Calculated properties

HfTaSi4 in F222 by PBE -> formation enthalpy -0.48 eV atom⁻¹
TaSnS2 in P63/mmc by r2SCAN -> formation enthalpy -0.96 eV atom⁻¹